distorted, bare (100) slab of cubic TaN, N atom (in C6H18N3Sn; bonded to 2 C and Sn) of reacted Sn(NMe2)4 (split into C6H18N3Sn (on Ta) and C2H6N (on Ta)), adsorbed at an areal density of 0.65/nm² by RPBE ΔSCF on r2SCAN+rVV10 geometries (remark: not checked against measurements; the thin slab distorts; the surface is metastable, as it has a lower form; the slab is probably too thin, so it may be 0.4 eV off; other products may be lower; the hole is probably overscreened in this small cell) -> N 1s BE shift vs. N bonded to 2 C and Sn in Sn(NMe2)4(g) (WF of adsorbate-free surface added) -1.35 eV
Si(100)-(2×1), with one H on each dimer atom, band of the antisymmetric Al-C stretch of CH3 bonded to Al (one mode per cell) at the reacting site after the step Si-H* + AlMe3 → Si-AlMe2* + CH4, 1.2 nm² cell by PBEsol (remark: the product may have lower forms) -> wave number (harmonic) 683 cm⁻¹
gaseous CoCl2(OH2), name: aquadichlorocobalt by binary-encounter-Bethe (BEB) theory on G0W0 levels//ωB97X-D3(BJ) (remark: not checked against measurements) -> σ_ion (total, electron impact, 100 eV) 12.3 Å², σ_ion (total, electron impact, 200 eV) 10.3 Å², σ_ion (total, electron impact, 500 eV) 6.43 Å², σ_ion (total, electron impact, 1000 eV) 4.01 Å²
ordered In₀.₅Al₀.₅P [#115], As at an interstitial site (Asᵢ) by HSE06 (remark: a lower state may be missing; a further charge may be stable; this method missed its lab check) -> lowest stable defect charge state -1 e
initially clean W(100) after adsorption of 10.0 F atoms per nm², in-plane supercell area: 0.80 nm2 by RPBE//r2SCAN+rVV10 (remark: r2SCAN+rVV10 missed its lab check on level shifts; r2SCAN+rVV10's magnetism here may be an artefact) -> work function 6.60 eV, shift in work function (ΔΦ) caused by the surface modification 2.43 eV
single tungsten adatom at the B-type step edge, with its triangular microfacet, on iridium (111) by r2SCAN+rVV10 (remark: this method missed its lab check on metal adatoms; the adatom is metastable, as it's lower once it enters or rearranges the surface; the program warned about an electronic state) -> atomic adsorption energy at the ascending step edge, relative to the free atom (negative if bound) -7.849 eV
the reaction MoO2(acac)2* → MoO2(CH3C(O)CC(CH3)O)(acac)* + H* on Mo(110) precovered with 24.0 B per nm², 1.75 nm² cell, acac: acetylacetonate by rev-vdW-DF2 (remark: this method missed its lab check on clean surfaces' barriers; a ligand has nearly left the adsorbed molecule; the barrier may be too high, as the path starts above the reactants' lowest state; the search may have missed a lower arrangement of the layer) -> energy barrier for the surface reaction from the adsorbed initial state 1.79 eV
SiO₂(101) (α-cristobalite, 4.9 single silanols/nm²), reaction Zn-O-H* + InMe3 → Zn-O-InMe2* + CH4 (next cycle's ligand exchange; following O-H* + ZnMe2 → O-ZnMe* + CH4 and then O-ZnMe* + H2O → O-Zn(OH)* + CH4; the grafted Zn is bonded to one O and one OH of the surface), computational cell spanning 1.63 nm^2 by transition-state theory on r2SCAN+rVV10 (remark: this method missed its lab check on barriers; a lower path may exist) -> common logarithm of the reaction rate in s⁻¹ per open site under 1 Torr of reactant gas at 200 °C 3.4, common logarithm of the reaction rate in s⁻¹ per open site under 1 Torr of reactant gas at 300 °C 3.0, common logarithm of the reaction rate in s⁻¹ per open site under 1 Torr of reactant gas at 400 °C 2.7, log10 of the rate constant (s⁻¹) for reaction from the adsorbed state at 100 °C 2.0, log10 of the rate constant (s⁻¹) for reaction from the adsorbed state at 200 °C 4.3, log10 of the rate constant (s⁻¹) for reaction from the adsorbed state at 300 °C 5.8
the reaction SiH3Cl* → SiH2Cl* + H* on Ni-terminated δ-Ni2Si(100) (axes b < a < c) precovered with 2.9 PF3 per nm², 1.05 nm² cell by harmonic transition-state theory on RPBE//rev-vdW-DF2 (remark: an adsorbed state may be short-lived; it may split as it lands) -> decadic logarithm of the forward rate coefficient in s⁻¹ at 200 °C 13.0, decadic logarithm of the forward rate coefficient in s⁻¹ at 300 °C 13.1, decadic logarithm of the forward rate coefficient in s⁻¹ at 400 °C 13.1
sphalerite ZnSe, vacancy–vacancy complex (Vac_Se–Vac_Zn), ground-state structure at each charge state q by HSE06 (remark: a charge isn't stable at this strain; not checked against measurements) -> ΔEf (q = -2, EF = E_VBM) at a hydrostatic volume change ΔV/V0 = +1.5% 206 meV, formation energy shift for q = -2 at EF = EV under +2% in-plane biaxial strain on (001), energetically preferred orientation 13 meV
hydroxylated α-Al2O3(0001), with 15.3 bridging OH per nm², O atom (in C4FeO4; bonded to C; 2.7 Å above the adsorbate-free surface's top heavy atom; one of 2 alike) of the adsorbed product of the step Fe(CO)5 → Fe(CO)4* + CO, coverage 0.73 per nm² by r2SCAN+rVV10 (remark: the product may have lower forms) -> d(O–C) 1.15 Å
Al [Fm-3m], dissolved Ca by r2SCAN (remark: this method missed its lab check on differences between solutes) -> activation energy for vacancy-mediated diffusion at equilibrium, referenced to the most stable site 1.16 eV
Mo(C₆H₆)₂ on Si-terminated tetragonal MoSi₂(112) with 4.8 CH₃ nm⁻² preadsorbed, periodic surface cell of 1.65 square nanometres by rev-vdW-DF2 -> longest molybdenum-carbon bond length in the adsorbate 2.29 Å, adsorbate C–C bond length 1.42 Å
monoclinic HfO2 [P21/c], W on Hf's site next to a vacancy of O, charge 0, spin 1, on the O site with 4 Hf at a mean 2.20 Å, about C1 symmetry, nucleus: O with 2 Hf at 2.04 to 2.10 Å and 1 W at 2.06 Å, 2.06 Å from the atom with the most spin by HSE06 -> ¹⁷O principal hyperfine coupling constant (smallest in magnitude) 2.51 MHz, ¹⁷O A-tensor eigenvalue of intermediate magnitude -5.01 MHz, principal component of A(¹⁷O) with the largest absolute value 7.19 MHz, core spin-polarisation contribution to A_iso(¹⁷O) 2.87 MHz
bare In0.5Ga0.5As(110), etch step *InCl + HCl(g) → *InCl-Cl + H (on 1 As) (HCl splitting its H-Cl bond; once the site has reacted with 1 HCl), 1.46 nm² cell by RPBE//r2SCAN+rVV10 (remark: not checked against measurements; the alloy is an ordered stand-in) -> adsorption energy ΔE_ads of the unreacted species (more negative = more strongly bound) -0.09 eV
ligand-exchange pathway from HfF₄ + SiCl₄ to HfClF₃ + SiCl₃F in the gas phase by transition-state theory with Eckart tunneling on CCSD(T)//ωB97X-D3(BJ) (remark: not checked against measurements; part of the path wasn't followed, so the barrier may be higher; its basis overbinds saddles with such heavy atoms, so the barrier is probably too low) -> decadic logarithm of the reaction rate constant in cm³ per molecule per second at 100 °C in the high-pressure limit -21.2, decadic logarithm of the reaction rate constant in cm³ per molecule per second at 200 °C in the high-pressure limit -19.8, decadic logarithm of the reaction rate constant in cm³ per molecule per second at 300 °C in the high-pressure limit -18.9, decadic logarithm of the reaction rate constant in cm³ per molecule per second at 400 °C in the high-pressure limit -18.2
the aqueous cleavage of the Si-N bond of Si(NH2)3-NH2 (a cluster model of silicon nitride) by water, 1 further explicit water, in pure water, associative path by LC-ωPBE-D3(BJ)/SMD//B3LYP-D4 (remark: this method missed its lab check; in ωB97M-V/SMD it lies below a neighboring minimum, so is no barrier from that side) -> ΔG of TS2 vs. separated reactants (Si–N cleavage, 25 °C) 2.5 kJ/mol
free-standing (100) slab of cubic (Fm-3m) ZrO₂ with 6 cation layers, 2 H₂O adsorbed on each surface per 26 Å² cell by r2SCAN+rVV10 (remark: not checked against measurements; the film left that phase as it relaxed, and what it became depends on the search; sensitive to the arrangement of H) -> interlayer spacing between cation layers 1 and 2 (numbered from the surface with the higher vacuum level) 2.550 Å, interlayer spacing between cation layers 2 and 3 (numbered from the surface with the higher vacuum level) 2.547 Å, interlayer spacing between cation layers 3 and 4 (numbered from the surface with the higher vacuum level) 2.556 Å, interlayer spacing between cation layers 4 and 5 (numbered from the surface with the higher vacuum level) 2.547 Å, interlayer spacing between cation layers 5 and 6 (numbered from the surface with the higher vacuum level) 2.550 Å
rock-salt PbSe [Fm-3m], interstitial Ta, with the pure elements as reservoirs by rev-vdW-DF2 with HSE06 band edges (remark: a lower state may be missing; an unsure finite-size correction; not checked against measurements) -> defect formation energy E^f for a mid-gap Fermi level 1.83 eV, thermodynamically stable charge state at EF = E_VBM + Eg/2 5 e
O interstitial near the amorphous HfO₂/monolayer WS₂ interface, 0.3 Å into the monolayer WS2 from interface 1, bonded to 3 Hf at charge +1, bonded to 3 Hf at charge -2, Fermi level at the VBM of monolayer WS2, against O2 molecules by HISS (remark: one site in one model; includes a wider rearrangement of the stack; the defect moves or rebonds away from this site; not converged with the cell's size; not checked against measurements) -> defect formation energy in charge state 0 -0.56 eV
bare Rh(111), ordered monolayer of the amine C4H11N (R-NH2 → RNH2*, R = butyl) by optB88-vdW on rev-vdW-DF2 geometries (remark: not checked against measurements; a small difference, which magnifies errors) -> reaction energy per additional molecule as coverage goes from 4.02 to 4.60 nm⁻² (negative if favourable) -0.8 eV, reaction energy per additional molecule as coverage goes from 4.60 to 5.36 nm⁻² (negative if favourable) -1.1 eV
HfZrO4 [Pc], Al on Hf's site next to interstitial H, polar orthorhombic phase, Hf and Zr in alternate (001) planes, charge -1, spin 1/2, about C1 symmetry by HSE06 (remark: this charge is never the stable one) -> total spin-up minus spin-down population of the Al atoms 0.00 electrons, total spin-up minus spin-down population of the H atoms 0.00 electrons, total spin-up minus spin-down population of the Hf atoms 0.10 electrons, total spin-up minus spin-down population of the O atoms 0.29 electrons, total spin-up minus spin-down population of the Zr atoms 0.60 electrons
amorphous Ga-Zn oxide (Ga:Zn = 1:5), Zn atom (neighbours O at 1.90, 1.96, 1.96 and 2.01 Å; nearest metal Zn at 2.59 Å; 3.76 Å from the defect) at an O vacancy (charge +2; the missing O was bonded to 1 Ga and 2 Zn; nearest metals Ga at 2.4 Å, Zn at 2.7 Å, Zn at 2.7 Å, Zn at 2.7 Å and Zn at 2.8 Å) by HSE06 ΔSCF on r2SCAN geometries (remark: not checked against measurements; a learned potential made the glass; without the cell's charged background, about 0.2 eV higher per unit of positive charge) -> Zn 2p core-level binding energy shift relative to the Zn average in the defect-free film 0.31 eV
amorphous InZnO_x (In/Zn = 5/1), O atom (bonded to 4 In; 2.88 Å from the defect) at an O vacancy holding two H (charge 0; as two H on metals; the missing O was bonded to 3 In; nearest metals In at 1.8 Å, In at 2.3 Å, In at 2.4 Å, In at 3.1 Å and In at 3.3 Å) by r2SCAN (remark: not checked against measurements; a learned potential made the glass; with the core hole its sign may differ) -> initial-state O 1s core-level binding energy shift relative to the O average in the defect-free film 0.18 eV, defect-induced initial-state shift in the O 1s binding energy of the same atom 0.02 eV